Ti2AlN (P6_3/mmc, hexagonal), Re at an interstitial site; RPBE on r2SCAN geometries (remark: not checked against measurements); solution energy (against bulk Re) 2.69 eV
short-circuited capacitor of tetragonal P4mm KNbO3(001) with Ir-terminated IrAl(001) electrodes, 16 cation planes thick, ending in NbO2 below and KO above, CsCl-type IrAl strained to fit the film, abrupt single-domain model, polarized toward the top interface, reached by spontaneous reversal from the opposite polarity, planes counted from the interface that the polarization points away from; r2SCAN+rVV10 (remark: not checked against measurements; the electrode is strained by up to 6.1%); mean cation Bader charge in cation plane 13 2.85 e; mean cation Bader charge in cation plane 14 0.83 e; mean cation Bader charge in cation plane 15 2.79 e; mean cation Bader charge in cation plane 16 0.78 e
amorphous gallium zinc oxide with an atomic Ga:Zn ratio of 1:5, O atom (bonded to 1 Ga and 2 Zn; 2.77 Å from the defect) at an O vacancy with one H 2.3 Å away (charge -1; as H on metal; the missing O was bonded to 1 Ga and 3 Zn; the metals nearest to the vacant site are Zn at 1.3 Å, Ga at 1.5 Å, Zn at 2.0 Å, Zn at 2.4 Å and Zn at 3.5 Å); r²SCAN (remark: such values missed their lab check; a learned potential made the glass; metals trap two of the electrons, and in HSE06 such forms are almost never as stable as charge +1); quadrupole coupling C_Q of ¹⁷O 4.52 MHz; field-gradient asymmetry η 0.72
Si(100)-p(2×2) (clean, buckled dimers), Pt atom (bonded to 5 C, and to Si of the surface) of intact adsorbed Pt(MeCp)Me3, adsorbate coverage of 0.85 per nm²; r2SCAN+rVV10 (remark: partly dissociated, with a bond stretched by over 18%; at best metastable, as a reacted form is lower); shortest bond length Pt-C 2.05 Å; longest bond length Pt-C 2.48 Å; bond length Pt-Si (to the surface) 2.27 Å; height above the adsorbate-free surface's top heavy atom 1.9 Å
ZrCl4 adsorbed on bare Re(0001), coverage 0.95 per nm², intact; vdW-DF2 (remark: the same calculation in r2SCAN+rVV10 missed its lab check); adsorption energy (negative if bound) -1.12 eV
alpha-quartz SiO2 (P3_221, trigonal), K at an interstitial site complexed with C replacing O, charge +1, spin 1, about C1 symmetry, nucleus: O with 2 Si at 1.62 to 1.63 Å and 1 K at 3.21 Å, 2.74 Å from the atom with the most spin; r2SCAN on HSE06 geometries; quadrupole coupling eQVzz/h of ¹⁷O -5.00 MHz; net spin on the atom (in its Voronoi cell) 0.030 electrons
O-site F in amorphous In-Zn mixed oxide ([In]:[Zn] = 1:2), O site whose first shell was Zn (1.92, 1.99, 2.08 Å) and In (2.10 Å), electron chemical potential at the CBM, atomic chemical potentials set by ½F2 and ½O2; DD-PBE0 (remark: a learned potential made the glass; not checked against measurements; one site in one model); formation energy (charge +1) -0.99 eV
amorphous indium gallium zinc oxide with an atomic ratio of In:Ga:Zn = 2:1:3, O atom (bonded to 1 In, 1 Ga and 1 Zn at 1.82 to 2.19 Å), undefected host, quenched structure no. 4; LAK on r2SCAN geometries (remark: such values missed their lab check; a learned potential made the glass; the sign means little, as η is near 1); quadrupole coupling C_Q of ¹⁷O -5.07 MHz
TiSi (Pnma, orthorhombic), Nb at an interstitial site; PBEsol on r2SCAN geometries (remark: not checked against measurements; it pushes an atom of Ti off its site); solution energy (against bulk Nb) 5.13 eV
gas-phase ion-pair formation e⁻ + NiF(iPr-amd) → NiF⁻ + iPr-amd⁺ (rearranged) + e⁻, iPr-amd: N,N'-diisopropylacetamidinato; r2SCAN-D4//ωB97X-D3(BJ) (remark: not checked against measurements; a ground state's spin is unsure); thermochemical threshold energy at 0 K 8.17 eV
hexagonal GeO2, F replacing O complexed with F replacing O, charge +1, spin 1/2, about C1 symmetry, nucleus: O with 2 Ge at 1.74 to 1.76 Å, 3.07 Å from the atom with the most spin; HSE (remark: this charge is never the stable one); principal ¹⁷O hyperfine value (smallest in size) -13.0 MHz; principal ¹⁷O hyperfine value (middle in size) -13.2 MHz; principal ¹⁷O hyperfine value (largest in size) -22.0 MHz; core-polarization part of the isotropic ¹⁷O hyperfine coupling 1.95 MHz
GaSe-type Ga2SeTe homobilayer with Te-terminated inner faces and Se-terminated outer faces in AbbA BccB stacking, Ga pairs in the middle of each layer, stacking sequence read from the bottom up, capital letters denote anions; r2SCAN+rVV10 (remark: not checked against measurements); interlayer spacing between the facing atomic planes 3.600 Å; electrostatic potential step (vacuum above minus below) -28.2 mV; interlayer shear mode of rigid layers 12.1 cm-1; interlayer breathing mode of rigid layers 22.1 cm-1; mean electrostatic potential at the upper layer's atoms minus the lower's -29.5 mV; electron transfer from the lower layer to the upper 0.83 ×10¹² cm⁻²
NH2-adsorbed fluorinated α-Al2O3(0001) slab with 5.1 terminal and 5.1 bridging F per nm², molecularly adsorbed at 0.73 per nm²; r2SCAN+rVV10 (remark: not checked against measurements); adsorption energy (negative if bound) -1.50 eV
strontium-doped tetragonal Hf0.5Zr0.5O2 (P42/nmc), 3.12% of cation sites, with O vacancies on 1.56% (compensating) plus 3.12% (uncompensated) of O sites, σ = 0, single SQS configuration, Zr16Hf15SrO61; HSE (remark: the same calculation in r2SCAN+rVV10 missed its lab check; the tetragonal cell is distorted, and is tetragonal only on average); mean static permittivity (at fixed strain) 35.6; lowest principal static permittivity (at fixed strain) 27.5; middle principal static permittivity (at fixed strain) 34.5; highest principal static permittivity (at fixed strain) 44.7
reaction Ti(CH3)2* + H* → Ti(CH3)* + CH4* on the Si/Ti-terminated Ti5Si3(0001) surface; harmonic transition-state theory on rev-vdW-DF2 (remark: this method missed its lab check on barriers; the program warned about an electronic state; only an estimate, as no saddle converged); log10 of the forward rate constant in s⁻¹ (200 °C, per site at unit coverages) -6.6; log10 of the forward rate constant in s⁻¹ (300 °C, per site at unit coverages) -3.1; log10 of the forward rate constant in s⁻¹ (400 °C, per site at unit coverages) -0.6; log10 of the backward rate constant in s⁻¹ (300 °C, per site at unit coverages) 7.7
the reaction Ru(hfac)2(CO)2(g) + SiH(CH3)3(g) → Ru(s) + SiH3OC(CF3)(CHC(CF3)(O))(g) + Hhfac(g) + 3/2 C2H4(g) + 2 CO(g), Hhfac: hexafluoroacetylacetone (enol), hfac: hexafluoroacetylacetonate; rev-vdW-DF2 (remark: this method missed its lab check, putting depositions too far uphill); electronic reaction energy 4.53 eV; reaction free energy with each gas at 1 bar (200 °C) 1.43 eV; reaction free energy with each gas at 1 bar (300 °C) 0.85 eV; reaction free energy with each gas at 1 bar (400 °C) 0.28 eV
cubic Y2O3, vacant O site complexed with N replacing O, charge 0, spin 1/2, about C1 symmetry, nucleus: O with 4 Y at 2.23 to 2.30 Å, 2.23 Å from the atom with the most spin; HSE; net p spin on the atom (in its PAW sphere) 0.007 electrons
zinc-blende AlP (F-43m, cubic), Cu replacing Al; r²SCAN (remark: this charge state isn't settled); Bader charge of the Cu atom (defect charge +1) 0.41 e; Bader charge of the Cu atom (defect charge 0) 0.39 e
O vacancy with added F near the interface of monoclinic HfO2(001) on amorphous SiO2, defect depth 0.7 Å from interface 1, host m-HfO2; HSE (remark: one site in one model; its rebonding leaves an atom further out short of a bond; this method missed its lab check); transition level above valence band of monoclinic HfO2 (+1/-1) 4.81 eV
CH3I* → CH3* + I* on the Si-terminated Mo5Si3(110) surface; harmonic transition-state theory on rev-vdW-DF2 (remark: this method missed its lab check on barriers); log10 of the forward rate constant in s⁻¹ (200 °C) 5.8; log10 of the forward rate constant in s⁻¹ (300 °C) 7.1; log10 of the forward rate constant in s⁻¹ (400 °C) 8.0; log10 of the backward rate constant in s⁻¹ (300 °C, per site at unit coverages) -6.4; log10 of the reaction probability per collision from the gas (300 °C) -0.9
H interstitial close to the Ge(001)/GeO2 interface, 5.0 Å deep in the amorphous GeO2 measured from interface #1, number of O bonds 1 for charge +1 e and 1 for charge -1 e; HSE (remark: one site in one model; a metastable level; the H stays a proton, with its electrons on the stack's own atoms; not converged with the cell's size; its depth differs with its charge; this method missed its lab check); transition level above valence band of Ge (+1/0) 0.42 eV; transition level below conduction band of Ge (+1/0) 0.25 eV; transition level above valence band of amorphous GeO2 (+1/0) 3.82 eV; transition level below conduction band of amorphous GeO2 (+1/0) 1.36 eV
wurtzite GaN (P63mc), Al on Ga's site next to a vacancy of N, net spin 0 μB at charge +3 and 1 μB at charge +2; HISS (remark: one charge is never the lowest (negative U); the pair isn't bound at some charges; such values missed their lab check); emission width at 0 K (electron capture at charge +3) 0.43 eV
MgO (Fm-3m), N on O's site next to N on O's site, charge +1, spin 1/2, about D2h symmetry, nucleus: Mg with 5 O at 2.07 to 2.12 Å and 1 N at 2.25 Å, 2.25 Å from the atom with the most spin, mean of 4 alike; DD-PBE0 on HSE06 geometries (remark: this charge is never the stable one); quadrupole coupling eQVzz/h of ²⁵Mg 3.65 MHz; net spin on the atom (in its Voronoi cell) 0.027 electrons
4H-SiC, Cl at an interstitial site, 4H host, defect charge +1; HSE06 (partly with r2SCAN force constants) + T-matrix (remark: not checked against measurements; the defect's scattering is probably a little low; a charged defect's resonance can depend on the cell's size); lowest resonant phonon-scattering frequency (sharp or broad, from the scattering phase shifts) 4.8 THz
amorphous Ga-Zn oxide (Ga:Zn = 1:2), 10 O atoms (those within 4 Å of the defect) at an O vacancy (charge +2; the missing O was bonded to 1 Ga and 3 Zn; nearest metals Ga at 2.1 Å, Zn at 2.3 Å, Zn at 2.4 Å, Zn at 2.5 Å and Zn at 3.2 Å); r²SCAN (remark: not checked against measurements; a learned potential made the glass; without the cell's charged background, about 0.2 eV higher per unit of positive charge); mean initial-state O 1s binding-energy shift (relative to the same atoms without the defect) 0.52 eV
the third transition state in the aqueous cleavage of the Ge-Ge bond of Ge(GeH3)(OH)2-GeH3 (a cluster model of germanium) by OH⁻, no further explicit waters, etchant at 1 mol/L, associative path; at this point: H transfer; ωB97M-V/SMD//B3LYP-D4; intrinsic atomic orbital charge on the central Ge 1.33 e; intrinsic atomic orbital charge on the leaving Ge -0.04 e
initially bare Cu(111), after adding 9.1 Cl per nm², one impact of a neutral 25 eV Ar atom, incident along the normal, aimed at a point 0.1 Å from the highest Cu atom, on a line that passes 1.83 Å from Cl 1.6 Å above the top and 1.97 Å from Cl 1.6 Å above the top, slab at 0 K, depths below the host's highest atom, negative above it; r2SCAN molecular dynamics (remark: one trajectory, not a mean); kinetic energy of the slab (at 1.2 fs) 0.00 eV; kinetic energy of the slab (at 7.1 fs) 0.00 eV; kinetic energy of the slab (at 13.1 fs) 0.01 eV; kinetic energy of the slab (at 19.3 fs) 0.21 eV; kinetic energy of the slab (at 26.5 fs) 2.06 eV; kinetic energy of the slab (at 38.6 fs) 11.51 eV
amorphous In-Ga-Zn oxide (In:Ga:Zn = 2:3:1), O atom (neighbours Ga at 1.83 Å (which has 4 O), Ga at 1.94 Å (5 O), Zn at 2.25 Å (5 O), In at 2.38 Å (6 O); 2.39 Å from the defect) at an O vacancy (charge +2; the missing O was bonded to 2 Ga and 1 Zn; nearest metals Zn at 1.6 Å, Ga at 2.4 Å, Ga at 2.7 Å, Zn at 3.5 Å and Ga at 3.5 Å), 1 eV broadening, energy scale calibrated to ZnO's measured peak; LAK with a full core hole on r2SCAN geometries (remark: not checked against measurements; a learned potential made the glass); peak cross-section of the O K-edge absorption (1st of 3 peaks) 1.03 Mb; peak cross-section of the O K-edge absorption (2nd of 3 peaks) 0.81 Mb; peak cross-section of the O K-edge absorption (3rd of 3 peaks) 0.40 Mb
monoclinic HfO2 (P21/c), La on Hf's site next to La on Hf's site, charge -1, spin 1/2, about C1 symmetry, nucleus: La with 7 O at 2.20 to 2.54 Å, part of the defect, 2.54 Å from the atom with the most spin; r2SCAN on HSE06 geometries (remark: this charge is never the stable one; the isotropic part lacks core polarization); isotropic ¹³⁹La hyperfine coupling a 35.6 MHz; axial ¹³⁹La hyperfine coupling b (A∥ = a + 2b) 18.2 MHz
InAl3P4 (P-43m, cubic), La replacing Al, alloy with an ordered atomic arrangement; DD-RSH-CAM; distance from the La atom to its nearest neighbour, P (charge +1) 2.74 Å; displacement of the La atom from the lattice site (charge +1) 0.41 Å; distance from the La atom to its nearest neighbour, P (charge 0) 2.76 Å; displacement of the La atom from the lattice site (charge 0) 0.07 Å
amorphous In-Zn oxide (In:Zn = 1:3), Zn atom (bonded to 4 O; 3.52 Å from the defect) at interstitial H (charge -1; as H on metal; nearest metals Zn at 1.6 Å, Zn at 1.7 Å, In at 3.0 Å, Zn at 3.0 Å and In at 3.1 Å); r²SCAN (remark: not checked against measurements; a learned potential made the glass; the structure isn't a minimum in HSE06; usually not the lowest form at this charge; without the cell's charged background, about 0.2 eV higher per unit of positive charge; with the core hole its sign may differ); initial-state Zn 1s binding-energy shift (relative to its element's mean in the defect-free film) -0.04 eV; initial-state Zn 1s binding-energy shift (relative to the same atom without the defect) -0.16 eV
cristobalite-like GeSe2 (I-42d), interstitial Ti; r2SCAN+rVV10 with HSE06 band edges (remark: a lower state may be missing; less sure for a partly filled d or f shell; a charge may not be stable; an unsure finite-size correction); transition level above valence band (+3/+2) 0.23 eV; transition level below conduction band (+3/+2) 2.14 eV